First-principles data

a-SiO$_{2}$ slab with 4.1 surface OH per nm², MoO2Cl2 adsorbed on a full inhibitor layer of butyltrihydroxysilane (bound by Si(nBu)(OH)3 + H* → SiC4H11O2* + H2O; 2.8 per nm²), in-plane cell area 1.45 nm²
functional: transition-state theory on rev-vdW-DF2//r2SCAN+rVV10
remark: not checked against measurements; one patch of a glass that a learned potential made; the slab has a lower form; with estimated vibrations
Arrhenius desorption activation energy of the intact molecule at 400 °C: 0.78 eV
base-10 logarithm of the rate constant for desorption of the intact molecule in s⁻¹ at 250 °C: 10.5
base-10 logarithm of the rate constant for desorption of the intact molecule in s⁻¹ at 400 °C: 12.2
base-10 logarithm of the rate constant for desorption of the intact molecule in s⁻¹ at 550 °C: 13.2